DFT results

With DFT-HSE06, we obtain for F on O's site next to Zr on Hf's site in HfO2 (Pca21) (charge 0, spin 1/2, on the O site with 3 Hf at a mean 2.10 Å, about C1 symmetry) (remark: the electron may be partly the host's own) a total net spin on fluorine atoms of 0.02 electrons, a total net spin on hafnium atoms of 0.19 electrons, a total net spin on oxygen atoms of 0.28 electrons and a total net spin on zirconium atoms of 0.51 electrons.
Calculations on an ordered monolayer of the carboxylic acid C7H5F9O2 (R-COOH → RCOO* + ½ H2, R = 1H,1H,2H,2H-perfluorohexyl) on clean NiAl(110) surface (3.46 molecules/nm², 2 per cell) with rev-vdW-DF2 (remark: not checked against measurements) yield a per-molecule reaction energy ΔEr (from the uncoated surface and gaseous reactant, ΔEr < 0 favorable) of -1.81 eV, a reaction energy per unit area relative to the uncoated surface and gas-phase molecules (negative = favorable) of -6.3 eV/nm² and a surface work function prior to functionalisation of 4.91 eV.
With DFT-r2SCAN, we obtain for a H–Mg defect pair (H_i–Mg_B) in h-boron nitride (P63/mmc) (at the measured lattice, charge +1, C1 but nearly Cs symmetry, local vibrational mode: the only one, mainly a stretch of N-H) a ν_harm of 3431 1/cm, a harmonic LVM frequency ω after D-for-H substitution at the defect of 2509 1/cm and a harmonic LVM frequency for ¹⁵N instead of ¹⁴N at one nitrogen located 1.02 Å from the defect hydrogen of 3423 1/cm.
Calculations on aqueous F⁻ attack on cluster-modeled low-k organosilicate (Si(OH)3-CH3) with Si-C bond rupture (microsolvated by 4 extra waters, 1 mol/L etchant, associative route) with PBE0-D3(BJ)/SMD//B3LYP-D4 (remark: this method missed its lab check) yield a Gibbs energy of activation at 25 °C taken as the largest increase from the reactants or any preceding minimum of 156.1 kJ/mol and a log10 of the reaction rate per bond in 1/s from the Eyring equation at 25 °C with 1 M etchant of -14.6.
With PBEsol on HSE06 geometries, we obtain for a Pt atom occupying an Al lattice site in wurtzite aluminium nitride (charge +1, spin 1, about C3v symmetry, nucleus: Al with 4 N at 1.88 to 1.90 Å, 5.39 Å from the atom with the most spin, mean of 3 alike) an aluminum-27 nuclear quadrupole coupling eQV_zz/h of 1.83 MHz and a Voronoi spin population of the atom of 0.000 electrons.
Calculations on ruthenium monosilicide (Pm-3m) ((111) equi-biaxial tensile straining with free Poisson relaxation perpendicular to the plane) with RPBE (remark: not checked against measurements; in r2SCAN an instability sets in before the peak) yield an ideal biaxial tensile strength σid (first peak in true stress) of 32.4 GPa and an engineering strain at the ideal biaxial strength of 20 %.
Calculations on the Pt(CH3)(CO)2* fragmentation step giving Pt(CH3)(CO)* + CO* on an Pt(111) slab with optB88-vdW//rev-vdW-DF2 (remark: the same calculation in rev-vdW-DF2 missed its lab check; a ligand is bound by another atom than usual) yield an activation energy (Ea) relative to the adsorbed reactant state of 0.08 eV.
With transition-state theory on r2SCAN+rVV10, we obtain for a single Al adatom on Rh(100) (remark: this method missed its lab check on barriers; the program warned about an electronic state) a k_hop per path along the easiest direction (T = 25 °C) of 3.1e-05 s⁻¹, a k_hop per path along the easiest direction (T = 100 °C) of 0.098 s⁻¹, a k_hop per path along the easiest direction (T = 250 °C) of 940 s⁻¹ and a k_hop per path along the easiest direction (T = 400 °C) of 150000 s⁻¹.
Calculations on an O vacancy holding one H (charge 0; as H on metal; the missing O was bonded to 2 In, 1 Ga and 1 Zn; nearest metals In at 2.1 Å, Zn at 2.2 Å, In at 2.3 Å, Ga at 3.2 Å and Ga at 3.4 Å) in amorphous phase of InGaZnO4 (270 K/ps quench) with DFT-r2SCAN (remark: not checked against measurements; a learned potential made the glass; it may ionize in a larger cell; this form is never the stable one in HSE06) yield a standard deviation of the full EPR spectrum due to In, Ga and H hyperfine splittings of 701.2 mT, a standard deviation of the full EPR spectrum due to In, Ga and H hyperfine splittings excluding the largest-contributing nucleus of 27.5 mT and a spin delocalization (participation ratio, fraction of the ~170-atom cell) of 0.029.
Calculations on a Zn atom (bonded to 4 O; to 5 O without the defect; 3.74 Å from the defect) at an O vacancy (charge +2; the missing O was bonded to 1 Ga and 2 Zn; nearest metals Zn at 2.1 Å, Zn at 2.3 Å, Ga at 2.9 Å, Zn at 3.1 Å and Zn at 3.2 Å) in amorphous multicomponent oxide with In, Ga and Zn cations in a mole ratio of 1:1:4 with HSE06 on r2SCAN geometries (remark: such values missed their lab check; a learned potential made the glass; the sign means little, as η is near 1) yield a C_Q (e²qQ/h) of ⁶⁷Zn of 22.2 MHz.
With DFT-HSE06, we obtain for N on As's site with added H near the interface of Al2O3 on As-terminated In0.5Ga0.5As(001) (3.8 Å into the In0.5Ga0.5As from its upper (001) interface with Al2O3, arsenic-terminated (interface 1)) (remark: one site in one model; one charge is only metastable; this method missed its lab check) a +1/0 trap level above the In0.5Ga0.5As valence band edge of 0.75 eV.
With TASK, we obtain for an Al vacancy near the interface of Si3N4 on the polar faces of Al0.25Ga0.75N (depth 3.9 Å in Al0.25Ga0.75N, interface 2 = N-polar (000-1) Al0.25Ga0.75N meeting Si3N4, 4 N nearest neighbours) (remark: one site in one model; the same calculation in HSE06 missed its lab check) a +1/0 trap level above the Al0.25Ga0.75N valence band edge of 0.53 eV and a 0/-1 trap level above the Al0.25Ga0.75N valence band edge of 1.02 eV.
With RPBE//r2SCAN+rVV10, we obtain for the reaction 1/2 Br2(g) → Br(surface) on Br-covered Ru(10-10) at a coverage of 13.1 Br atoms/nm², starting from the clean surface (0.92 nm² slab cell) (remark: r2SCAN+rVV10 missed its lab check; a rebuilt layer, which a real surface needn't reach; its electronic state is in doubt; r2SCAN+rVV10's magnetism here may be an artefact) an average reaction energy from zero to this coverage of -0.97 eV and a mean energy change of the reaction on going from 8.7 nm⁻² to this coverage of 0.13 eV.
Calculations on an O atom (bonded to 1 Ga and 3 Zn at 1.84 to 2.26 Å) in amorphous Ga-Zn-O with Ga:Zn = 1:1 (defect-free, melt-quenched sample 8) with r2SCAN with semicore states (remark: such values missed their lab check; a learned potential made the glass) yield an electric quadrupole coupling constant C_Q of the O-17 nucleus of 3.16 MHz.
Calculations on the decomposition of adsorbed Mo(NH3)(PF3)2 to adsorbed Mo(NH3)(PF3) and PF3 over the Mo/N-terminated (001) surface of β-Mo2N with rev-vdW-DF2 (remark: this method missed its lab check; the path may rise further; only an estimate, as no saddle converged; further bonds break past the saddle; the top lies below the separated reactants or products) yield an activation energy (Ea) relative to the adsorbed reactant state of 0.00 eV.
Calculations on Li on Os's site in Os (P63/mmc) with RPBE on r2SCAN geometries (remark: not checked against measurements) yield a heat of solution of Li from bulk lithium of 1.22 eV.
With ωB97X-D3(BJ), we obtain for the gas-phase oxidative addition Rh(EtCp) + H2O → RhH(EtCp)(OH) an entropy of activation at 298 K with respect to the free reactants (singlet channel, 1 bar standard state) of -162.4 J/(mol K) and a ZPE contribution to ΔH‡ relative to the separated reactants on the singlet surface of -2.1 kJ/mol.
With DFT-r2SCAN, we obtain for Al/Ta co-substituted Pca2₁ HfO2 (Al on 6.25% of cation sites, Ta on 6.25% of cation sites) ((001) thin film, -2% epitaxial strain, one Hf28Al2Ta2O64 SQS supercell, lowest unconstrained path found for ferroelectric switching of 32 f.u.) (remark: not checked against measurements; the path passes a structure below both polar states) an energy barrier for polarization reversal of 37.6 meV per formula unit.
With RPBE on r2SCAN geometries, we obtain for Sc migration by the vacancy mechanism in TiC (Fm-3m) (on Ti's site, paired with a vacancy of Ti) (remark: not checked against measurements) a solute–vacancy binding energy (positive = attractive) of 0.39 eV.
Calculations on a N–Mg defect pair (N_O–Mg_Zr) in m-zirconium oxide (charge +2, spin 1/2, on the O site with 3 Zr at a mean 2.09 Å, about C1 symmetry, nucleus: O with 1 N at 1.31 Å and 2 Zr at 2.17 to 2.47 Å, 1.31 Å from the atom with the most spin) with DD-PBE0 on HSE06 geometries yield a ¹⁷O isotropic hyperfine coupling constant of -19.0 MHz, an A_dip(¹⁷O) (A∥ = A_iso + 2A_dip) of -37.7 MHz, a nuclear quadrupole coupling constant of ¹⁷O of -11.4 MHz and a Voronoi spin population of the atom of 0.213 electrons.
With DFT-HSE06, we obtain for an Y–Y defect pair (Y_Al–Y_Al) in corundum (aluminium oxide) (charge +2, spin 1, about C1 symmetry, nucleus: Y with 9 O at 2.04 to 2.91 Å, part of the defect, 6.14 Å from the atom with the most spin) (remark: the isotropic part lacks core polarization) an yttrium-89 principal hyperfine coupling closest to zero of 2.59 MHz, an yttrium-89 principal hyperfine coupling of intermediate magnitude of 3.97 MHz and a ⁸⁹Y hyperfine A-tensor eigenvalue of largest magnitude of 4.08 MHz.
With HSE06-D3(BJ)//r2SCAN+rVV10, we obtain for the reaction CH3* → CH2* + H* (decomposition of an adsorbed fragment; the group's H moves to a surface Al atom that is two bonds from its site, and its C atom bonds to a surface As atom that is bonded to its site) at two bonded surface atoms (Al-CH3 and As-H) on otherwise clean AlAs(110) (A_cell = 1.36 nm²) (remark: r2SCAN+rVV10 missed its lab check on barriers) an energy barrier of 3.19 eV and a reverse barrier of 1.91 eV.
Calculations on an O atom (bonded to 2 In, 1 Ga and 1 Zn; 2.73 Å from the defect) at an O vacancy (charge 0; the missing O was bonded to 1 In and 2 Ga; nearest metals In at 1.5 Å, Ga at 1.6 Å, Ga at 2.4 Å, Zn at 2.7 Å and In at 3.4 Å) in amorphous multicomponent oxide with In, Ga and Zn cations in a mole ratio of 3:1:1 with HSE06 on r2SCAN geometries (remark: such values missed their lab check; a learned potential made the glass) yield an electric quadrupole coupling constant C_Q of the O-17 nucleus of -2.20 MHz.
Calculations on a vacancy–Si defect pair (V_O–Si_Hf) in ordered Hf0.5Zr0.5O2 (Pc) (O site, CN = 2 Hf + 1 Zr, ⟨d⟩ = 2.11 Å, M = 0 μB (q = 0) and 1 μB (q = -1), metastable geometry for q = 0) with DFT-r2SCAN (remark: one vibration describes it poorly; the host also self-traps holes; such values missed their lab check) yield an emission bandwidth at 0 K for hole capture by a center of charge -1 of 0.41 eV.